Simulation summary

1. complex of one oxygen vacancy and 2 fluorine atoms near the interface of Si₄O₅N₂ on Si(001), within non-crystalline Si₄O₅N₂, 4.7 Å from interface no. 1: r²SCAN (remark: one site in one model; its depth differs with its charge; not checked against measurements) binding energy (positive if bound) relative to 2 separate atoms of interstitial F 4.7 Å into the amorphous Si4O5N2 (Fermi level at mid-gap of Si) 5.09 eV, binding energy (positive if bound) relative to 2 separate atoms of interstitial F 4.7 Å into the amorphous Si4O5N2 (Fermi level at the CBM of Si) 4.33 eV